Computed values

With r²SCAN, we obtain for Hf2Cr4Zn3C3 (C2/c) a field gradient Vzz (Hf) of 6.12 ×10²¹ V/m², a field gradient's asymmetry (Hf) of 0.60, a quadrupole coupling size (Hf) of 499 MHz and a highest NQR line (Hf) of 103 MHz.